DFT results

| Compound | Symmetry | System | Method | Remark | Result | lab value |
|---|---|---|---|---|---|---|
| Σ5(310) cobalt bicrystal with two boron atoms at the interface | - | - | VASP (PBEsol) | - | grain boundary formation energy -1.02 J m-2; work of separation 5.56 J m-2; dilation perpendicular to the boundary plane 0.664 Å | - |
| 34 nm of Si with 4×10²⁰ cm⁻³ P on 5×10¹⁸ cm⁻³ B, after 0.007 s at 1250 °C with 3 times the interstitials | - | - | VASP (LDA) | - | Rs 126 Ω/sq; active dopant concentration at zero depth 35.4 10¹⁹ cm⁻³ | - |
| CdMgSe4Si | I-4 | - | r2SCAN+rVV10 | - | atomic volume 25.5 Å3/atom | - |
| 10^16.1 cm⁻³ In-doped Si–5 at.% Ge grown at a temperature of 580 °C | - | - | VASP (PBEsol) | an upper limit | log10 of the number of compensating elementary charges per cm³ 12 | - |
| CaCd2Ni4 | P42/mnm | - | r2SCAN meta-GGA | the magnetic order is undecided | net magnetic moment μ 0.00 μB/atom | - |
| BiITe | P3m1 | (01-12) facet | r2SCAN+rVV10 | - | surface energy γ 0.35 J m-2 | - |
| O2Se2ThZr | P4mm | - | optB86b-vdW | - | density ρ 8.32 g cm⁻³ | - |
| (0001) facet of Ru at T = 100 °C | - | - | VASP (RPBE) | - | mean d-band energy -1.31 eV; lowest ΔE for place exchange with the second layer 0.00 eV; ν(C–O) of atop CO 2000 cm^-1; desorption temperature T_des 471 K; θ(CO) 0.68 ML | - |
| CoMn2Sb2V | P-4m2 | - | r2SCAN meta-GGA | - | net magnetic moment μ 0.00 μB/atom | - |
| CN3NaSi | Pca21 | - | r2SCAN meta-GGA | - | calculated minimum direct energy gap 4.72 eV | - |
| Ni2Si3Y | I4/mmm | - | r2SCAN meta-GGA | - | atomic volume 15.0 Å3/atom | - |
| ThGeSe | I4/mmm | - | r2SCAN+rVV10 | - | density ρ 8.86 g cm⁻³; E_hull (compound itself excluded from the hull) -106 meV/atom; cohesive energy Ec 5.84 eV per atom; Fermi-level density of states 0.17 per eV per atom | ThGeSe (phase not stated): density = 8.91 g/cm³ (tetragonal, calculated from lattice parameters) |